compound; symmetry; case; functional; remark; result
Co3SiGe; No. 187; 3 + 3 superlattice; DFT (PBEsol); -; "mass density 7.683 g/cm3; average nearest-neighbor distance ⟨d_NN⟩ 2.272 Å; lattice parameter a 3.821 Å; unit cell dimension c 14.23 Å; mean Ge–neighbor distance (3 nearest neighbors) 2.303 Å; mean Si–neighbor distance (3 nearest neighbors) 2.313 Å"
ScInN2; P3m1; 1 + 1 superlattice; DFT (PBEsol); -; ΔE_f -0.87 eV per atom
MoSeTe; No. 187; -; PBE+D3(BJ); doubtful; "average high-frequency dielectric constant 17.12; orientationally averaged refractive index in the long-wavelength limit 4.137"
Heusler Co2MnSb; No. 225; -; DFT (PBE); -; ΔE_f -0.09 eV per atom